r2SCAN+rVV10 predicts that layered hexagonal (held flat) GaN with B on 25% of the cation sites (stress-free, one quasi-random Ga36B12N48 cell) has a volume per cation site of 21.20 Å³ and a c/a ratio of 1.709.
CCSD(T)//ωB97X-D3(BJ) predicts that the gas-phase dissociative ionization e⁻ + SnMe2Cl2 → SnMeCl2 + CH3⁺ + 2 e⁻ (remark: not checked against measurements) has a thermochemical threshold energy at 0 K of 12.76 eV.
r2SCAN+rVV10 gives pristine monolayer hexagonal BN (h-BN), free-standing, with a single rhenium atom on it (at the transition state for crossing the sheet) a deformation energy of the sheet of 11.84 eV.
r2SCAN+rVV10 predicts that the nonpolar orthorhombic Pbcn polymorph of HfO2 at an Bi cation fraction of 12.5% and a compensating O-vacancy site fraction of 3.12% (0 GPa, Hf28Bi4O62 quasirandom supercell, single configuration) has a mean Bader charge of Bi of 1.97 e, a mean Bader charge of Hf of 2.73 e and a mean Bader charge of O of -1.36 e.
LAK + Landauer transport predicts that Ti at the Σ5 (210)[001] symmetric tilt grain boundary in fcc Rh (substituting for Rh, 6.19 solute atoms per nm²) (remark: the same calculation in r2SCAN missed its lab check on pure metals' clean boundaries; may not be converged) has a specific resistance added to the clean boundary's of 0.534 fΩ m², a specific resistance of 0.835 fΩ m², a mean electron reflection probability of 66.5 % and a Landauer conductance per area of 0.7957 ×10¹⁵ S/m².
ωB97X-D3(BJ) gives the reactant complex of the gas-phase ligand exchange MoO2Cl2 + Al(N(CH3)2)3 → MoO2(N(CH3)2)Cl + Al(N(CH3)2)2Cl (singlet) a Al-Cl distance (bond that the reaction forms) of 4.60 Å and a Al-Cl Mayer bond order (bond that the reaction forms) of 0.00.
HSE06-D3(BJ)//r2SCAN+rVV10 gives the reaction H(g) + F* → HF(g) (abstraction by a radical) at a surface Si atom on otherwise H-saturated 4H-SiC(0001) (H adsorbed on a neighbouring Si atom, 0.98 nm² slab cell) (remark: not checked against measurements) an adsorption energy before reaction (negative if bound) of -0.03 eV, a reaction energy (from the separated reactants to the separated products) of 0.62 eV, a reaction energy (from the separated reactants to the adsorbed products, before desorption) of 0.50 eV and a desorption energy of the gaseous product of 0.12 eV.
harmonic transition-state theory on rev-vdW-DF2 gives the reaction RuO(CH2CHCH2)* → RuO* + CH2CHCH2* on Ru(0001) (remark: this method missed its lab check on barriers) a log10 of the forward rate constant in s⁻¹ (200 °C) of 5.2, a log10 of the forward rate constant in s⁻¹ (300 °C) of 6.6, a log10 of the forward rate constant in s⁻¹ (400 °C) of 7.5 and a log10 of the backward rate constant in s⁻¹ (300 °C, per site at unit coverages) of 6.9.
PBEsol gives cubic In3S4 (Fd-3m, no. 227) (crystal structure from r2SCAN) a mean Fermi velocity of 5.99 ×10⁵ m/s.
RPBE gives a gallium-on-silicon substitution in B20 cobalt monosilicide (remark: not checked against measurements) a lowest principal value of the elastic dipole (positive if it expands the crystal) of 3.8 eV, a middle principal value of the elastic dipole (positive if it expands the crystal) of 3.8 eV and a highest principal value of the elastic dipole (positive if it expands the crystal) of 6.2 eV.
RPBE//rev-vdW-DF2 gives the reaction SiH3N(CH3)2* → SiH2N(CH3)2* + H* on Ni-terminated δ-Ni2Si(100) (axes b < a < c) precovered with 1.3 iPr-amd per nm² (1.57 nm² cell, iPr-amd: N,N'-diisopropylacetamidinate) (remark: the surface itself rearranges; the layer rearranges into a higher form than its reference, and a lower one may exist) an activation barrier from the adsorbed reactant of 0.44 eV.
ωB97M-V/C-PCM//B3LYP-D4 predicts that the silicon nitride wet-etch step in which aqueous H3O⁺ breaks the Si-N bond of the model cluster Si(OH)3-NH2 by acid hydrolysis (no further explicit waters, etchant at 1 mol/L, associative path) (remark: this method missed its lab check; the change with temperature is unreliable; with so few waters the separated reactants lie too high, so the etchant seems too reactive; ωB97M-V's Si-N barriers are far below those from measured etch rates) has a log10 of the Eyring rate per bond in s⁻¹ (80 °C, 1 mol/L of etchant) of 1.9 and a log10 of the Eyring rate per bond in s⁻¹ (160 °C, 1 mol/L of etchant) of 4.0.
LDA gives rutile TiO2 with 2 Ti replaced by Y and 1 oxygen vacancy in a supercell of 8 formula units (most stable configuration found, (101)-oriented film pseudomorphic on MoO2, P1 symmetry, axes of the ideal rutile cell) (remark: the same calculation in r2SCAN+rVV10 missed its lab check; r2SCAN+rVV10 missed a lab check of how strain shifts anatase's soft mode; undoped rutile TiO2 comes out much too soft) a soft-mode frequency along a of 251 cm-1, a soft-mode frequency along b of 251 cm-1, a soft-mode frequency along c of 132 cm-1, a soft-mode share of the ionic permittivity along a of 0.30, a soft-mode share of the ionic permittivity along b of 0.33 and a soft-mode share of the ionic permittivity along c of 0.20.
ωB97M-V//PBE0-D3(BJ) gives gaseous BiMe2 a ground-state spin multiplicity of 2.
transition-state theory on r2SCAN+rVV10 (no better than guessing on published processes) predicts that the initial uptake of (ethylcyclopentadienyl)(pyrrolyl)ruthenium after the inhibitor bis(dimethylamino)dimethylsilane (100 Pa; a layer with a one-molecule gap in each cell wherever it stays) on bare Ru(0001) surface relative to amorphous SiO2 with 4.1 OH nm⁻² (p_precursor = 10 Pa) (remark: this method missed its lab check on sticking probabilities; first steps on ideal surfaces, not a film's selectivity; one patch of a glass that a learned potential made; the limits are for a further step that takes 1 s or no time; the slab has a lower form; this approach missed its lab check on selectivity; uptake on Ru(0001) is rough; uptake on SiO2 is rough) has a lower limit of log10 of the uptake rate on Ru(0001) over that on SiO2 (250 °C) of 8.5 and a upper limit of log10 of the uptake rate on Ru(0001) over that on SiO2 (250 °C) of 11.5.
rev-vdW-DF2 on r2SCAN+rVV10 geometries predicts that one N2 molecule in amorphous Si40C44H60 (SiC:H, [H] = 42 at.%) (remark: not checked against measurements; the glass is a bond-switching model; in some cells the top is approximate, as no saddle converged) has a barrier to permeation (highest point of the easiest path through the glass, relative to the free gas, median over 5 cells) of 1.99 eV and a barrier to diffusion (highest point of the easiest path through the glass, relative to the lowest site, median over 5 cells) of 1.84 eV.